{"formula": "cubic VMg3S4", "sg": "Pm-3m", "xc": "r²SCAN+rVV10", "density [g/cm³]": 3.05, "energy above competing phases [meV/atom]": 38, "cohesive energy [eV/atom]": 4.41}
{"formula": "monoclinic IrPtBa2O6", "sg": "C2/m", "xc": "r2SCAN", "density [g/cm³]": 8.16, "cohesive energy [eV/atom]": 5.12}